Simulation summary

six-coordinate site of α-AlF$_3$(01-12), reaction Al(CH3COO)2* + F* + CH3COOH(g) → Al(CH3COO)3* + HF(g) at a top Al atom (originally bonded to 6 F), lateral cell area of 1.92 nm²
functional: ωB97M-V//r2SCAN+rVV10
remark: not checked against measurements; a state may be metastable
reaction energy ΔE for taking up the ligand: 0.10 eV

sixfold-coordinated site on ScF$_3$(100), reaction Sc* + F* + HBr(g) → ScBr* + HF(g) at a top Sc atom (originally bonded to 6 F), lateral cell area of 1.62 nm²
functional: r2SCAN+rVV10
remark: not checked against measurements
reaction energy ΔE for taking up the ligand: -0.04 eV

5-coordinated surface site of GaF$_3$ (01-12), reaction GaH2* + F* + H2(g) → GaH3* + HF(g) at a top Ga atom (originally bonded to 5 F), lateral cell area of 2.01 nm²
functional: HSE06-D3(BJ)//r2SCAN+rVV10
remark: not checked against measurements; a state may be metastable
reaction energy ΔE for taking up the ligand: 1.12 eV

(100) crystal plane of beta-phase ZrF$_4$, as a surface, reaction Zr(CH3CN)* + CH3CN(g) → Zr(CH3CN)2* at a top Zr atom (originally bonded to 6 F), lateral cell area of 1.54 nm²
functional: r2SCAN+rVV10
remark: not checked against measurements
reaction energy ΔE for taking up the ligand: -1.02 eV